{"formula": "GaN", "case": "interstitial Li atom complexed with Li replacing Ga (Li_i–Li_Ga), charge 0, spin 1/2, about Cs symmetry, nucleus: Ga with 4 N at 1.94 to 1.95 Å, 4.36 Å from the atom with the most spin, mean of 2 alike", "xc": "DD-PBE0 on HSE06 geometries", "⁶⁹Ga quadrupolar coupling constant CQ [MHz]": 3.47, "N↑ − N↓ in the atom's Voronoi cell [electrons]": 0.001}
{"formula": "β-Ga2O3", "sg": "C2/m", "case": "S replacing O complexed with Be replacing Ga (SO–BeGa), charge 0, spin 1/2, on the Ga site with 4 O at a mean 1.84 Å and the O site with 3 Ga at a mean 1.91 Å, about Cs symmetry, nucleus: Ga with 5 O at 1.93 to 2.11 Å and 1 S at 2.32 Å, 2.32 Å from the atom with the most spin, mean of 2 alike", "xc": "PBEsol on HSE06 geometries", "remark": "this charge is never the stable one", "⁶⁹Ga quadrupolar coupling constant CQ [MHz]": -8.58, "N↑ − N↓ in the atom's Voronoi cell [electrons]": -0.001}